DFT results

Mn on Ga's site next to a vacancy of N in wurtzite GaN (P63mc) (charge 0, spin 5/2, about Cs symmetry, nucleus: Mn with 3 N at 2.06 Å, part of the defect and with the most spin) was studied in hybrid DFT (HSE06) (remark: transition-metal guests' couplings missed their lab check; the orbital term is left out, and may be large), where its ⁵⁵Mn isotropic hyperfine coupling constant equals -84.0 MHz and its ⁵⁵Mn dipolar HFC constant (A∥ − A_iso)/2 equals -4.67 MHz.